Simulation summary

GaN (P63mc) with As on 6.25% of the N sites (2.7×10²¹ cm⁻³), periodic array of neutral dopants, at the undoped r2SCAN lattice, no spin-orbit coupling by DFT (r2SCAN) (remark: not checked against measurements; the valence band edge is ill-defined) → computed mean As p-like gap-state energy above the VB edge 0.52 eV, computed lowest energy of the As-derived p level in the gap, relative to the valence band maximum -0.11 eV, computed top of the As p level in the gap, above the valence band edge 1.18 eV, occupancy of the As p level in the band gap 100 %, projected weight on As of the As p-orbital gap state 29 %